Computed values

Compound, Space group, Case, Theory, Result, observed
β-In2Se3, R-3m, with the lattice vectors of Sb2Se3, PBE+D3(BJ), elastic constant C44 10.12 GPa, -
Li2BiNbO6, R3, -, MACE-MPA-0 (machine-learned potential), elastic constant C44 69.15 GPa; Poisson's ratio (Hill average) 0.241; longitudinal speed of sound in a polycrystal 5.606 km/s; transverse speed of sound in a polycrystal 3.275 km/s; elastic Debye temperature 476.7 K, -
PtGeSeTe, P4/mmm, -, PET-OMat-S (machine-learned potential), elastic constant C44 16.04 GPa; Poisson's ratio (Hill average) 0.329; longitudinal speed of sound in a polycrystal 3.736 km/s; transverse speed of sound in a polycrystal 1.886 km/s; elastic Debye temperature 225.8 K, -
B2 NiAl, Pm-3m, -, LAK, elastic constant C44 141.5 GPa; Poisson's ratio (Hill average) 0.280; longitudinal speed of sound in a polycrystal 7.152 km/s; transverse speed of sound in a polycrystal 3.951 km/s; elastic Debye temperature 571.9 K, "C44 = 113 GPa (β2 (CsCl type), single crystal, 298 K), Poisson's ratio = 0.31 (CsCl type (B2))"